Calculations on CaCdBi2S4Br2 in C2/m with HSE06 (remark: doubtful: it includes the strain energy of another functional's geometry) yield an energy of mixing from CaBiS2Br and CdBiS2Br in the C2/m structure of -12.87 meV/atom.